rev-vdW-DF2 gives RhCl(CO)2 adsorbed on Rh(111) with an Si precoverage of 9.9 nm⁻² (1.01 nm² surface supercell) (remark: a pose with a barely broken bond is lower; an adsorbed state may be short-lived; it may split as it lands) a longest intra-adsorbate Rh-C bond length of 2.00 Å, a longest intra-adsorbate C-O bond length of 1.39 Å and a d(Rh–Cl) in the adsorbate of 2.73 Å.